- Mn2Te3 [P63/mcm]: r2SCAN worst-axis resistivity scaling figure of merit ρ_0 × λ 43.1 ×10⁻¹⁶ Ω m², spin polarisation of the current 93 %
- SrGaWO5 [C2/c]: r²SCAN+U O 2p PDOS per atom integrated over occupied states 5.0, normalized first moment of the occupied O 2p projected density of states about the VBM -4.47 eV